Calculated properties

Within PET-OMAD-S (machine-learned potential), CdAlSbSe (space group #160) is found to have a bulk modulus K of 50 GPa.
TiRh₄Al₅ intermetallic (space group #123) was studied in PET-OMAD-S (machine-learned potential), where its bulk modulus K equals 164 GPa.
TiRu₂Pt₂Al₃ intermetallic (space group #99) was studied in PET-OMat-S (machine-learned potential), where its bulk modulus K equals 192 GPa.
Hf₂Ti₃Si₄ (hafnium titanium silicide) (space group #14) was studied in PBEsol, where its bulk modulus K equals 159 GPa.
Within PET-OMAD-S (machine-learned potential), SrCaScAgTe₄ (space group #10) is found to have a bulk modulus K of 45 GPa.
ordered Ba₀.₇₅Ca₀.₂₅Te (space group #65) was studied in PET-MAD-S 1.6 (machine-learned potential), where its bulk modulus K equals 33 GPa.
Within SOGGA, KRhSe₂ (potassium rhodium selenide) (space group #12) is found to have a bulk modulus K of 60 GPa.
LiSrSb (space group P4/nmm) was studied in HSE12, where its bulk modulus K equals 36 GPa.
Within PET-OMAD-S (machine-learned potential), ordered BaIn₂.₅Al₁.₅ (space group #115) is found to have a bulk modulus K of 43 GPa.
Within PBEsol+D3, GaAl₃P₂As₂ (space group #38) is found to have a bulk modulus K of 82 GPa.
Within r²SCAN, Ba₂SrFeO₆ (barium strontium iron oxide) (space group #87) (remark: doubtful: the cell is unstable against strain in DFT) is found to have a bulk modulus K of 112 GPa.
Within PBEsol, MoAl₂ intermetallic (space group #63) is found to have a bulk modulus K of 156 GPa.
Within PBEsol, Ti2IrSi2 (space group C2/m) is found to have a bulk modulus K of 181 GPa.
Zr₅Se₂S₂ (space group #12) was studied in MACE-MPA-0 (machine-learned potential), where its bulk modulus K equals 74 GPa.
Within MACE-MPA-0 (machine-learned potential), TaMn₄Al₃ intermetallic (space group #123) is found to have a bulk modulus K of 137 GPa.
Within PET-MAD-S 1.6 (machine-learned potential), V₃Pd₆CuAg₂ intermetallic (space group #65) is found to have a bulk modulus K of 148 GPa.
PtSi₂ (platinum silicide) (space group #225) was studied in PBEsol, where its bulk modulus K equals 167 GPa.
Within PBEsol, MgTiCuIn intermetallic (space group #99) is found to have a bulk modulus K of 82 GPa.
Zr₂TaMoC₄ (zirconium tantalum molybdenum carbide) (space group #160) was studied in SevenNet-l3i5 (machine-learned potential), where its bulk modulus K equals 272 GPa.
Within r2SCAN+D3(BJ), Sb₂TeSe₂ (space group #12) is found to have a bulk modulus K of 31 GPa.
CdBe₃Te₄ (cadmium beryllium telluride) (space group #121) was studied in PET-MAD-S 1.6 (machine-learned potential), where its bulk modulus K equals 51 GPa.
Within PBEsol, SrCa₂MgAu₄ intermetallic (space group #166) is found to have a bulk modulus K of 42 GPa.
Within LDA, NbW₂Mo intermetallic (space group #225) is found to have a bulk modulus K of 294 GPa.
ordered Cr₃Sn₀.₇₅Si₀.₂₅ (space group #202) was studied in MACE-MPA-0 (machine-learned potential), where its bulk modulus K equals 170 GPa.